Calculations on tetragonal Sc3Pt12Al (P4/mmm, No. 123) with r2SCAN meta-GGA yield an absorptive part ε2 of the interband dielectric function averaged from 800 to 2500 nm of 31.
With r2SCAN meta-GGA, we obtain for orthorhombic SbAs3 (Pmm2, No. 25) an absorptive part ε2 of the interband dielectric function averaged from 800 to 2500 nm of 46.
With r2SCAN meta-GGA, we obtain for Ag5F2 (C2/m) an absorptive part ε2 of the interband dielectric function averaged from 800 to 2500 nm of 6.2.
Calculations on orthorhombic Hf2ZrAs (Cmcm, No. 63) with r2SCAN meta-GGA yield an absorptive part ε2 of the interband dielectric function averaged from 800 to 2500 nm of 25.
With r2SCAN meta-GGA, we obtain for tetragonal V7Si (I4/mmm, No. 139) an absorptive part ε2 of the interband dielectric function averaged from 800 to 2500 nm of 56.
With r2SCAN meta-GGA, we obtain for orthorhombic Mg2HfIr3 (Cmmm, No. 65) an absorptive part ε2 of the interband dielectric function averaged from 800 to 2500 nm of 20.
With r2SCAN meta-GGA, we obtain for monoclinic La4IrSn (C2/c, No. 15) an absorptive part ε2 of the interband dielectric function averaged from 800 to 2500 nm of 36.
Calculations on rhombohedral V2WRu9 (R3m, No. 160) with r2SCAN meta-GGA yield an absorptive part ε2 of the interband dielectric function averaged from 800 to 2500 nm of 83.